Calculations on monoclinic Sc4CB [#10] (on the lattice of Sc4CN) with optB86b-vdW yield a density of states within about 0.2 eV of the Fermi energy of 1.023 states/eV per atom.